Task: estimate the r2SCAN meta-GGA result for Zr₃NiO [Cmcm] (+0.75% equibiaxial strain in (010)).
Answer: distance from O to its farthest first-shell neighbor 2.327 Å and strain along the (010) plane normal -0.615 %

Q: What does HSE06 hybrid DFT give for orthorhombic tridymite (silicon(IV) oxide) [C222₁] (under uniaxial strain of -1% in the [001] direction)?
A: The distance from O to its farthest first-shell neighbor is 1.611 Å.

Task: estimate the r2SCAN meta-GGA result for brownmillerite Sr2In2O5 [Ima2] (+0.8% uniaxial strain along [100]).
Answer: distance from O to its farthest first-shell neighbor 2.664 Å and strain averaged over the two transverse directions -0.269 %

Q: What does r2SCAN meta-GGA give for ScSbO₄ [Cmmm] (-3% equibiaxial strain in (010))?
A: The distance from O to its farthest first-shell neighbor is 2.175 Å and the strain along the (010) plane normal is 1.161 %.

Task: estimate the HSE06 hybrid DFT result for SnO2 [Pbca] (+1% biaxial strain in the (001) plane).
Answer: distance from O to its farthest first-shell neighbor 2.470 Å and strain along the (001) plane normal -0.893 %

Q: What does r2SCAN meta-GGA give for trilead tetraoxide (Pb₃O₄) [Pbam] (+0.75% equibiaxial strain in (100))?
A: The distance from O to its farthest first-shell neighbor is 2.543 Å and the strain along the (100) plane normal is -0.379 %.

Task: estimate the HSE06 hybrid DFT result for Ca4Bi6O13 [Amm2] (at 15 GPa).
Answer: distance from O to its farthest first-shell neighbor 2.416 Å and volume change -14.51 %

Q: What does r2SCAN meta-GGA give for Mg₃ZnO₄ [C2/m] (-1.6% equibiaxial strain in (010))?
A: The distance from O to its farthest first-shell neighbor is 2.131 Å and the strain along the (010) plane normal is 0.881 %.

Task: estimate the r2SCAN meta-GGA result for La₆Te₄SO [C2/m] (at 8 GPa).
Answer: distance from O to its farthest first-shell neighbor 2.665 Å and volume change -9.360 %

Task: estimate the r2SCAN meta-GGA result for weberite strontium pyroantimonate (-2.4% equibiaxial strain in (001)).
Answer: distance from O to its farthest first-shell neighbor 1.997 Å and strain along the (001) plane normal 1.645 %

Q: What does r2SCAN+rVV10 give for germanous oxide (GeO) [Imm2] (at 1 GPa)?
A: The distance from O to its farthest first-shell neighbor is 1.947 Å.

Q: What does r2SCAN meta-GGA give for TiGeO₄ [Cmmm] (at 10 GPa)?
A: The distance from O to its farthest first-shell neighbor is 1.953 Å and the volume change is -3.752 %.

Task: estimate the r2SCAN meta-GGA result for KNa₂POS₃ [Cm] (+1.5% equibiaxial strain in (001)).
Answer: distance from O to its farthest first-shell neighbor 1.531 Å and strain along the (001) plane normal -2.187 %

Task: estimate the r2SCAN meta-GGA result for In2CuGa3O6 [C2/m] (+3% biaxial strain in the (001) plane).
Answer: distance from O to its farthest first-shell neighbor 2.231 Å and strain along the (001) plane normal -1.119 %

Q: What does r2SCAN meta-GGA give for monoclinic Ba₂BiSbO₆ (under uniaxial strain of +1% in the [100] direction)?
A: The distance from O to its farthest first-shell neighbor is 2.006 Å and the strain averaged over the two transverse directions is -0.284 %.

Q: What does r2SCAN meta-GGA give for Al₂ZrO₅ [Cmcm] (+1% equibiaxial strain in (001))?
A: The distance from O to its farthest first-shell neighbor is 2.211 Å and the strain along the (001) plane normal is -1.079 %.